With r²SCAN on HSE06 geometries, we obtain for Al on Zn's site next to a vacancy of Zn in wurtzite ZnO (P63mc) (charge 0, spin 1/2, about C1 symmetry, nucleus: Zn with 4 O at 1.94 to 2.00 Å, 2.0 Å from the atom with the most spin) a quadrupole coupling eQVzz/h of ⁶⁷Zn of 14.3 MHz and a net spin on the atom (in its Voronoi cell) of 0.011 electrons.